Computed values

hexagonal MnCaOS (#186) by r2SCAN meta-GGA -> number of electrons in occupied 3d states per Mn atom 5.3, occupied Mn 3d band center relative to the valence band maximum -2.15 eV, number of electrons in occupied 2p states per O atom 5.3, occupied O 2p band center relative to the valence band maximum -2.82 eV, number of electrons in occupied 3p states per S atom 5.2, occupied S 3p band center relative to the valence band maximum -3.11 eV